First-principles data

harmonic transition-state theory on RPBE//rev-vdW-DF2 run on reaction Ru(CH2CHCH2)2(cod)* → Ru(CH2CHCH2)(CH2CHCH)(cod)* + H* on Ru(0001) precovered with 7.5 O per nm², 1.59 nm² cell, cod: 1,5-cyclooctadiene (remark: any barrier to entering the layer is left out; may be too fast, as any rise to the separated fragments isn't counted) finished: common logarithm of the reaction probability per surface collision from the gas phase at 300 °C, layer blocking not included = -13.6
harmonic transition-state theory on RPBE//rev-vdW-DF2 run on dissociation of adsorbed HCOOH to adsorbed HCOO and H on Mo(321) with 1.8 preadsorbed acetylacetonate ligands per nm², 1.67 nm² cell, acac: acetylacetonate (remark: the layer has a lower arrangement that the search missed; any barrier to entering the layer is left out) finished: common logarithm of the reaction probability per surface collision from the gas phase at 300 °C, layer blocking not included = -2.6